First-principles data

At the GGA-PBEsol level, LuScZnIn (I4/mmm) (remark: without LO-TO splitting) shows a top optical phonon of 207 cm⁻¹.